First-principles data

[LC-ωPBE] Si DB backed by three Si atoms near the Si(001)/HfO2 interface, 0.7 Å into the Si from interface 2, the lower (001) face of Si against HfO2, total charge 0, reaction: Si• + H2O → Si-OH + H (remark: one path at one site in one model; the released atom ends up bonded, not free; an end point may not be fully relaxed; the path dips below its end; not checked against measurements): energy of the final state with respect to the neutral dangling bond plus free H2O = -0.95 eV
[r2SCAN+rVV10] N3≡Ga• dangling bond near the SiO2/Al0.25Ga0.75N polar-face interfaces, 0.6 Å into the Al0.25Ga0.75N from interface 1, the metal face, (0001), of Al0.25Ga0.75N against SiO2, total charge 0, reaction: Ga• + H2O → Ga-OH + H (remark: one path at one site in one model; the released atom ends up bonded, not free; may include a change elsewhere in the stack; the products have a lower arrangement; not checked against measurements): energy of the final state with respect to the neutral dangling bond plus free H2O = -0.18 eV